compound  system  method  remark  quadrupole coupling C_Q of ¹¹⁵In [MHz]
amorphous indium gallium zinc oxide with an atomic ratio of In:Ga:Zn = 3:1:1  In atom (bonded to 6 O; 3.90 Å from the defect) at interstitial H (charge -1; as a hydroxyl; nearest metals Ga at 2.4 Å, Zn at 2.5 Å, In at 2.6 Å, In at 2.8 Å and In at 2.9 Å)  LAK on r2SCAN geometries  such values missed their lab check, which had only other elements; a learned potential made the glass; it may ionize in a larger cell; metals trap two of the electrons, and in HSE06 such forms are almost never as stable as charge +1; includes a lasting rearrangement of the glass  135